{"compound": "diamond cubic Si", "system": "N-vacancy complex (N_{Si}–V_{Si}), charge 0, spin 1/2, about Cs symmetry, nucleus: Si with 4 Si at 2.36 Å, 5.92 Å from the atom with the most spin, mean of 2 alike", "method": "HSE06", "remark": "the isotropic part lacks core polarization", "principal ²⁹Si hyperfine value (smallest in size) [MHz]": -9.66, "principal ²⁹Si hyperfine value (middle in size) [MHz]": -10.1, "principal ²⁹Si hyperfine value (largest in size) [MHz]": -15.9}